Simulation summary

Compound & Symmetry & System & Functional & Result \\
\hline
ordered Hf$_{0.75}$Zr$_{0.25}$O$_{2}$ & No. 10 & - & LAK & computed direct band gap 4.377 eV \\
NaMnWO$_{4}$ & No. 91 & - & PBE+U & maximum site-projected spin moment 4.580 μB \\
Hf$_{3}$Nb$_{2}$O$_{10}$ & No. 139 & under biaxial strain of -2.4% in the (001) plane & r2SCAN meta-GGA & out-of-plane strain ε$_{⊥}$ for the (001) orientation 1.336 % \\
Ni$_{4}$Al$_{2}$BiSb & No. 6 & - & DFT-LDA & a-axis lattice constant 5.226 Å; cell parameter along the b axis 3.842 Å; length of lattice vector c 5.756 Å; ρ$_{calc}$ 8.901 g/cc; average nearest-neighbor distance ⟨d$_{NN}$⟩ 2.449 Å; β angle of the conventional unit cell 90.31 ° \\